DFT results

RbCuF$_{6}$ (R-3, no. 148) (on the lattice of RbAuF6) was studied in PBEsol+D3(BJ) (remark: doubtful), where its m$_{e}$* equals 5.90 mₑ. Within PBEsol, CsRuO3 (No. 14) (remark: not the ground state) is found to have a crystal density of 4.621 g/cm^3, a mean nearest-neighbour (NN) spacing of 2.043 Å, a lattice parameter a of 6.385 Å, a unit cell dimension b of 5.544 Å, a cell length c of 12.75 Å and a conventional-cell β of 116.1 °.